DFT results

Crystal, Symmetry, System, Theory, Remark, Result
HF-induced Si–C bond scission in Si(OH)3–CH3 (low-k OSG cluster model) in water, -, "3 further explicit waters, etchant at 1 mol/L, an alternative to the lowest path found, associative path", DLPNO-CCSD(T)/CBS//B3LYP-D4 plus ωB97M-V/SMD solvation, this method missed its lab check, Gibbs energy barrier at 25 °C (largest rise from the reactants or any minimum reached first) 181.1 kJ/mol
amorphous InGaZnO4 (cooled at 270 K/ps), -, "O atom (bonded to 2 In and 1 Ga; 3.63 Å from the defect) at an O vacancy holding one H (charge +1; as H on metal; the missing O was bonded to 2 In and 2 Ga; nearest metals Ga at 1.8 Å, In at 2.1 Å, Ga at 2.3 Å, In at 2.5 Å and In at 3.6 Å)", HSE06 on r2SCAN geometries, such values missed their lab check; a learned potential made the glass, quadrupole coupling C_Q of ¹⁷O 5.31 MHz
gas-phase reaction Al(CH3CH(CH3)O)(CH3)2 + cyclo[OSiH2OSiH2OSiH2] → Al(OSiH2OSiH2OSiH2OCH(CH3)2)(CH3)2, -, second reactant: a molecular model of a siloxane ring of three Si; surface modeled: silica, r2SCAN-D4//ωB97X-D3(BJ), not checked against measurements, "transition-state enthalpy at 298 K (relative to the separated reactants, singlet path, step 2 of 2) -86.9 kJ/mol"
baddeleyite-type hafnium oxide, -, "F_{O} center, charge -1, on the O site with 3 Hf at 2.04 to 2.14 Å", r2SCAN, such values missed their lab check, "initial-state O 1s binding-energy shift from the perfect crystal (one atom 2.9 Å from the defect's centre, the lower in value of 2 sorts there) -0.24 eV; initial-state O 1s binding-energy shift from the perfect crystal (one atom 2.9 Å from the defect's centre, the higher in value of 2 sorts there) -0.04 eV; initial-state O 1s binding-energy shift from the perfect crystal (one atom 3.0 Å from the defect's centre) -0.24 eV; initial-state O 1s binding-energy shift from the perfect crystal (one atom 3.3 Å from the defect's centre) -0.06 eV; initial-state O 1s binding-energy shift from the perfect crystal (one atom 3.6 Å from the defect's centre) -0.03 eV; initial-state O 1s binding-energy shift from the perfect crystal (one atom 5.5 Å from the defect's centre) -0.27 eV"
gas-phase dissociative ionization e⁻ + WCl5(OEt) → WCl5⁺ + OEt + 2 e⁻, -, -, PBE0-D3(BJ)//ωB97X-D3(BJ), not checked against measurements; a structure keeps a stray imaginary mode, thermochemical threshold energy at 0 K 11.26 eV
"AlMe2Cl adsorbed on fluorinated MgO(111), with 13.1 bridging F per nm²", -, "coverage 1.09 per nm², intact", r2SCAN+rVV10, -, shortest bond from adsorbate Al to surface F 2.35 Å; largest change in Al-Cl bond length on adsorption 0.017 Å
Si-N bond-breaking reaction in wet etching of silicon nitride (modeled as a Si(NH2)3-N(SiH3)2 cluster) by aqueous HF2⁻ with NH4⁺, -, "3 further explicit waters, etchant at 1 mol/L, its parts already together, associative path", ωB97M-V/C-PCM//B3LYP-D4, "this method missed its lab check; probably overstates the barrier, as another protonated group would leave first; a lower path may exist; ωB97M-V's Si-N barriers are far below those from measured etch rates", "Gibbs energy barrier at 25 °C (largest rise from the reactants or any minimum reached first, even off the path) 104.4 kJ/mol; log10 of the Eyring rate per bond in s⁻¹ (25 °C, 1 mol/L of preassociated etchant) -5.5"
gaseous TaCl2(OiPr), -, name: dichloro(isopropoxo)tantalum, ωB97M-V//ωB97X-D3(BJ), not checked against measurements; spin-contaminated, adiabatic electron affinity 0.72 eV
"hydroxylated monoclinic ZrO2(-111), with 4.5 bridging OH per nm²", -, "Zr atom (in C6H18N3Zr; bonded to 3 N, and to 2 O of the surface) of the adsorbed product of the step O-H* + Zr(NMe2)4 → O-Zr(NMe2)3* + HNMe2, coverage 0.75 per nm²", r2SCAN+rVV10, the product may have lower forms, shortest bond length Zr-N 2.09 Å; longest bond length Zr-N 2.21 Å; shortest bond length Zr-O (to the surface) 1.91 Å; longest bond length Zr-O (to the surface) 2.20 Å; height above the adsorbate-free surface's top heavy atom 1.2 Å
trimolybdenum silicide, Pm-3n, "Si randomly substituted for Mo, 3.1 per 100 lattice sites, or 4% of the Mo sites, atoms at rest, averaged over directions", PBEsol + Kubo-Greenwood, not checked against measurements, residual resistivity 44.8 μΩ cm; residual resistivity per defect concentration 14 μΩ cm per % of sites
adsorbate-free Pt (111) facet, -, "surface Pt atom (bonded to 9 Pt, and to Hf of the adsorbate; level with the adsorbate-free surface's top heavy atom; one of 3 alike) beside the adsorbed product of the step HfCl4 → HfCl3* + Cl*, coverage 0.94 per nm²", PBEsol ΔSCF on r2SCAN+rVV10 geometries, "its lab check passed, but had no case like this; the program warned about the relaxation's electronic state; the product may have lower forms", "core-level Pt 4f7/2 binding energy (from the Fermi level, calibrated to one measured line) 71.00 eV; core-level Pt 4f7/2 binding-energy shift (relative to the substrate's own line) -0.06 eV"
"methylated a-SiO2 (SiOCH model, 2.8 Si-CH3/nm², 1.4 OH/nm²) after the reaction O-H* + WF6 → O-WF5* + HF", -, "H2 adsorbed, 1.45 nm² cell", transition-state theory on ωB97M-V//r2SCAN+rVV10, not checked against measurements; one patch of a glass that a learned potential made; the slab may have a lower form, Arrhenius activation energy of molecular desorption (250 °C) 0.01 eV; log10 of the rate constant of molecular desorption in s⁻¹ (150 °C) 12.3; log10 of the rate constant of molecular desorption in s⁻¹ (250 °C) 12.3; log10 of the rate constant of molecular desorption in s⁻¹ (350 °C) 12.3; log10 of the rate constant of molecular desorption in s⁻¹ (450 °C) 12.3